Calculated properties

Within RPBE//r2SCAN+rVV10, the reaction Ga* + 3 F* + 2 CH3CN(g) → Ga vacancy + GaF3(CH3CN)2(g) at a top Ga atom (originally bonded to 5 F) on GaF3(01-12) at its fivefold site (2.01 nm² slab cell) (remark: not checked against measurements) is found to have an energy change of the overall reaction per etched atom of 1.27 eV.